First-principles data

Q: What does MACE-MPA-0 (machine-learned potential) give for CaP2GeO6 (space group R-3) (remark: doubtful: it relaxed to a cell whose proportions differ from the given one's by over 8%)?
A: The energy of formation is -2.00 eV/atom.

Task: estimate the SevenNet-l3i5 (machine-learned potential) result for PrTiGe (space group P4/nmm) (+0.8% biaxial strain in the (100) plane).
Answer: energy relative to the unstrained cell 0.847 meV/atom and mean in-plane stress, positive in tension 0.736 GPa